formula & case & theory & remark & slab excess energy over the equally strained bulk, divided by the combined area of both faces [J/m²] & energy with respect to strain-free monoclinic bulk (P21/c) [meV per cation] \\
\hline
free-standing (001) slab of polar orthorhombic (Pca21) HfO2 with 6 cation layers & polar axis c, at -3% biaxial strain, bare, faces named by its polarization as cut & one-shot HSE06 on r²SCAN+rVV10 orbitals and geometries & not checked against measurements; the film left that phase as it relaxed, and what it became depends on the search & 1.215 & 487.4 \\